| crystal | symmetry | theory | highest spin moment of any atom [μB] |
|---|---|---|---|
| Cs2RbVF7 | P4/mbm | PBE+U | 0.980 |